Computed values

Q: What does r2SCAN+rVV10 give for CdAs2O6(10-12) [P-31m]/Rb2TeCl6(100) [Fm-3m], fit 2?
A: The work of separation is 0.321 J/m², the shortest distance across is 2.45 Å and the interface dipole is 0.861 eV.

Task: estimate the r2SCAN+rVV10 result for AuSn4(110) [Ccce]/KPrTe2(10-14) [R-3m] (remark: this method failed a lab check: work of separation).
Answer: work of separation 0.527 J/m²

Q: What does r2SCAN+rVV10 give for Fm-3m VH2(110) on Ama2 Sr2GeSe4(010) (remark: this method failed a lab check: work of separation)?
A: The work of separation is 0.861 J/m².

Q: What does r2SCAN+rVV10 give for Ru(10-11) [P6_3/mmc]/TbHg(100) [Pm-3m], fit 2?
A: The work of separation is 4.15 J/m², the shortest distance across is 2.61 Å and the contact potential is 1.63 eV.